Calculated properties

At the PBE+D3(BJ) level, a two-dimensional crystal of hexagonal GaTe (1 monolayer) shows a cleavage energy Ecl of 0.31 J/m^2. According to PET-OMat-S+D3(BJ) (machine-learned potential), a two-dimensional crystal of PS₃Zn (space group C2/m) (thickness of 2 layers) has a cleavage energy Ecl of 0.32 J/m^2. At the r²SCAN+D3(BJ) level, a two-dimensional crystal of CuI (space group P4/nmm) (thickness of 5 layers) shows a cleavage energy Ecl of 0.31 J/m^2. At the PBE+D3(BJ) level, a two-dimensional crystal of S₂Se₂SnTi (space group P2/m) (1 monolayer) shows a cleavage energy Ecl of 0.40 J/m^2. At the PBE+D3(BJ) level, a two-dimensional crystal of STeW (space group C2/m) (1 monolayer) shows a cleavage energy Ecl of 0.58 J/m^2. According to optB88-vdW, a two-dimensional crystal of BiSbTe₃ (space group P2/m) (1 monolayer) (remark: doubtful: it includes the strain energy of another functional's geometry) has a cleavage energy Ecl of 0.32 J/m^2. At the optB88-vdW level, a two-dimensional crystal of α-BrHfN (1 monolayer) shows a cleavage energy Ecl of 0.33 J/m^2. According to r²SCAN+D3(BJ), a two-dimensional crystal of vulcanite CuTe (space group Pmmn) (1 monolayer) has a cleavage energy Ecl of 0.46 J/m^2.